{"compound": "ZnCd3Sb4P4", "space_group": "P1", "method": "SG4", "mixing enthalpy with respect to C2 CdSbP and C2 ZnSbP [meV atom⁻¹]": -0.277}
{"compound": "Zn3CdSb4P4", "space_group": "P1", "method": "r²SCAN+SOC", "mixing enthalpy with respect to C2 CdSbP and C2 ZnSbP [meV atom⁻¹]": 6.459}
{"compound": "ZnCdSb2P2", "space_group": "No. 1", "method": "r²SCAN+SOC", "mixing enthalpy with respect to C2 CdSbP and C2 ZnSbP [meV atom⁻¹]": 2.637}